K2ZnO2 in Ibam by QSGW with the vertex => quasiparticle band gap from QSGW including vertex corrections 5.54 eV, vertex-corrected QSGW direct band gap 5.54 eV
rock-salt potassium iodide by QSGW with the vertex => quasiparticle band gap from QSGW including vertex corrections 6.79 eV, vertex-corrected QSGW direct band gap 6.79 eV [observed: band gap = 6.3 eV (rocksalt, 80 K, direct, Γ15(3/2)-Γ1 interband threshold, optical absorption), band gap = 6.32 eV (from Wannier series limit, n=1 and 2 lines, optical exciton series)]